DFT results

## bare TiN(100), reaction Ru(acac)2(CO)2 → C12H13O6Ru* + H* (by C-H scission, with the H going to the surface's N; Ru(acac)2(CO)2 = bis(acetylacetonato)dicarbonylruthenium) at a full inhibitor layer of aniline (bound by aniline → C6H6N* + ½ H2; 4.5 per nm²), 1.78 nm² cell, gas at 10 Pa
transition-state theory on rev-vdW-DF2//r²SCAN+rVV10 results
remark: not checked against measurements; from a constrained structure, not a true saddle; with estimated vibrations
Arrhenius activation energy of the reaction from the adsorbed state at 250 °C: 4.17 eV
log10(k/s⁻¹) from the adsorbed state at 250 °C: -30.4
log10 of the reaction probability at 250 °C: -45.2